Simulation summary

GeSiN2O (Cc) (+0.5% biaxial strain in the (001) plane) was studied in MACE-MPA-0 (machine-learned potential), where its total energy per atom referenced to zero strain equals 0.489 meV/atom and its mean in-plane stress σ$_∥$ (positive = tensile) equals 1.170 GPa. Ni$_2$PCl (P$\bar{4}$m2) ((110) plane strained biaxially by -0.8%) was studied in PET-OMat-S (machine-learned potential), where its total energy per atom referenced to zero strain equals 0.712 meV/atom and its mean in-plane stress σ$_∥$ (positive = tensile) equals -0.897 GPa. Within PBEsol, AlNbO4 (Pnc2) (-0.75% biaxial strain in the (100) plane) is found to have a total energy per atom referenced to zero strain of 1.500 meV/atom and a mean in-plane stress σ$_∥$ (positive = tensile) of -3.066 GPa. NiCu$_7$ (C2/m) ((001) plane strained biaxially by +1.2%) was studied in PET-OMat-S (machine-learned potential), where its total energy per atom referenced to zero strain equals 2.897 meV/atom and its mean in-plane stress σ$_∥$ (positive = tensile) equals 3.225 GPa. Within MACE-MPA-0 (machine-learned potential), Ti$_2$GaAl (P4/mmm) ((001) plane strained biaxially by +0.75%) is found to have a total energy per atom referenced to zero strain of 0.857 meV/atom and a mean in-plane stress σ$_∥$ (positive = tensile) of 1.148 GPa. A sheet of MoReSe4 (+1% biaxial strain in its plane) was studied in SevenNet-0 (machine-learned potential), where its total energy per atom referenced to zero strain equals 1.943 meV/atom and its mean normal membrane stress (tension positive) equals 0.938 N/m. Within PET-MAD-S 1.6 (machine-learned potential), W2CuAl5 (P4/mmm) (+1.6% biaxial strain in the (110) plane) is found to have a total energy per atom referenced to zero strain of 8.557 meV/atom and a mean in-plane stress σ$_∥$ (positive = tensile) of 5.843 GPa. Ga$_5$AlSb$_6$ (P3m1) ((11$\bar{2}$0) plane strained biaxially by -0.75%) was studied in PET-OMAD-S+D3(BJ) (machine-learned potential), where its total energy per atom referenced to zero strain equals 0.986 meV/atom and its mean in-plane stress σ$_∥$ (positive = tensile) equals -0.777 GPa. NiFe (C2/m) (+1.5% biaxial strain in the (001) plane, other dimensions held) was studied in SevenNet-l3i5 (machine-learned potential), where its total energy per atom referenced to zero strain equals 6.423 meV/atom and its mean in-plane stress σ$_∥$ (positive = tensile) equals 5.991 GPa. Within PBE, HfSnO$_4$ (Cmmm) ((001) plane strained biaxially by +3%) is found to have a total energy per atom referenced to zero strain of 20.76 meV/atom and a mean in-plane stress σ$_∥$ (positive = tensile) of 8.595 GPa. Within MACE-MPA-0 (machine-learned potential), Mg$_2$Zn$_2$SeTe$_3$ (Fmm2) (-1.5% [100] uniaxial strain) is found to have a total energy per atom referenced to zero strain of 1.002 meV/atom and a stress along the uniaxial loading direction (positive for tension) of -0.710 GPa. BST50 (BaSrTi$_2$O$_6$) (Pmm2) (+1.6% [001] uniaxial strain) was studied in PET-MAD-S 1.6 (machine-learned potential), where its total energy per atom referenced to zero strain equals 1.739 meV/atom and its stress along the uniaxial loading direction (positive for tension) equals 2.716 GPa. Within PBE, Bi5Sb3 (R3m) (-1.6% uniaxial strain along [11-20]) is found to have a total energy per atom referenced to zero strain of 1.492 meV/atom and a stress along the uniaxial loading direction (positive for tension) of -0.865 GPa. An atomically thin sheet of molybdenum dioxide (MoO$_2$) (biaxially strained in plane by +2%) was studied in r²SCAN, where its total energy per atom referenced to zero strain equals 18.03 meV/atom and its mean normal membrane stress (tension positive) equals 6.254 N/m. Within PET-OMat-S (machine-learned potential), AuBe5-type ZrNi5 (F-43m) (-0.8% biaxial strain in the (111) plane) is found to have a total energy per atom referenced to zero strain of 1.682 meV/atom and a mean in-plane stress σ$_∥$ (positive = tensile) of -2.746 GPa. Sr$_2$WO$_5$ (Pnma) ((001) plane strained biaxially by +2%) was studied in PBE, where its total energy per atom referenced to zero strain equals 4.236 meV/atom and its mean in-plane stress σ$_∥$ (positive = tensile) equals 2.253 GPa. GeSi$_3$C$_4$ (Cm) (shear strain of +3% between the [001] and [010] directions) was studied in PBEsol, where its total energy per atom referenced to zero strain equals 5.591 meV/atom and its shear stress equals 5.500 GPa. NbMo3 (Cmmm) (-1% uniaxial strain along [010]) was studied in PET-OMat-S (machine-learned potential), where its total energy per atom referenced to zero strain equals 1.156 meV/atom and its stress along the uniaxial loading direction (positive for tension) equals -2.274 GPa. Within MACE-MPA-0 (machine-learned potential), SnSi4C5 (I-4m2) (-1.5% biaxial strain in the (001) plane) is found to have a total energy per atom referenced to zero strain of 4.903 meV/atom and a mean in-plane stress σ$_∥$ (positive = tensile) of -4.614 GPa. tetragonal strontium zirconate (-3% [110] uniaxial strain) was studied in rigid-ion Morse (force field), where its total energy per atom referenced to zero strain equals 13.36 meV/atom and its stress along the uniaxial loading direction (positive for tension) equals -10.43 GPa. Within PBE, BaScInSi$_2$ (Cmmm) ((001) plane strained biaxially by +1.2%) (remark: doubtful) is found to have a total energy per atom referenced to zero strain of 1.252 meV/atom. Within MACE-MPA-0 (machine-learned potential), K$_3$TaNb$_2$O$_9$ (Cm) ((100) plane strained biaxially by -1%) is found to have a total energy per atom referenced to zero strain of 1.798 meV/atom and a mean in-plane stress σ$_∥$ (positive = tensile) of -1.819 GPa. Within PBEsol, Ga$_2$AlP$_3$ (I$\bar{4}$m2) ((001) plane strained biaxially by +1.5%) is found to have a total energy per atom referenced to zero strain of 3.608 meV/atom and a mean in-plane stress σ$_∥$ (positive = tensile) of 1.949 GPa. Within PBE+D3(BJ), GeBi$_2$I$_2$ (R$\bar{3}$m) ((0001) plane strained biaxially by +2.4%) is found to have a total energy per atom referenced to zero strain of 7.494 meV/atom and a mean in-plane stress σ$_∥$ (positive = tensile) of 1.492 GPa. Co3Ni4Cu (P3m1) (-2% biaxial strain in the (10-10) plane) was studied in EAM (force field), where its total energy per atom referenced to zero strain equals 8.000 meV/atom and its mean in-plane stress σ$_∥$ (positive = tensile) equals -5.876 GPa. potassium aluminum molybdate (KAlMo$_2$O$_8$) (P$\bar{3}$m1) ((0001) plane strained biaxially by +1.2%) was studied in PBE, where its total energy per atom referenced to zero strain equals 2.149 meV/atom and its mean in-plane stress σ$_∥$ (positive = tensile) equals 1.909 GPa. TiSi$_2$O$_6$ (C2) (-3.6% [010] uniaxial strain) was studied in MACE-MPA-0 (machine-learned potential), where its total energy per atom referenced to zero strain equals 4.275 meV/atom and its stress along the uniaxial loading direction (positive for tension) equals -2.543 GPa. Within SevenNet-l3i5+D3(BJ) (machine-learned potential), an atomically thin sheet of gallium(II) sulfide (GaS) (uniaxial Δa/a$_0$ = +1.6% at fixed transverse dimensions, with a the shortest lattice vector) is found to have a total energy per atom referenced to zero strain of 1.559 meV/atom and a uniaxial stress (tension positive) of 1.095 N/m. GeSi$_3$ (P$\bar{4}$m2) ((100) plane strained biaxially by +1.2%) was studied in PBE, where its total energy per atom referenced to zero strain equals 3.516 meV/atom and its mean in-plane stress σ$_∥$ (positive = tensile) equals 2.187 GPa. LiCo3Fe3Ge4 (R3m) (+1% biaxial strain in the (11-20) plane, other dimensions held) was studied in PET-OMat-S (machine-learned potential), where its total energy per atom referenced to zero strain equals 2.528 meV/atom and its mean in-plane stress σ$_∥$ (positive = tensile) equals 3.114 GPa. Within MACE-MPA-0 (machine-learned potential), Ru$_2$Rh$_3$CoAl$_6$ (Pmmm) (under uniaxial strain of -3% in the [001] direction, other dimensions fixed) is found to have a total energy per atom referenced to zero strain of 14.39 meV/atom and a stress along the uniaxial loading direction (positive for tension) of -12.01 GPa. CdHgSSe (Pmm2) ((001) plane strained biaxially by +1.2%) was studied in r²SCAN, where its total energy per atom referenced to zero strain equals 0.910 meV/atom and its mean in-plane stress σ$_∥$ (positive = tensile) equals 0.485 GPa.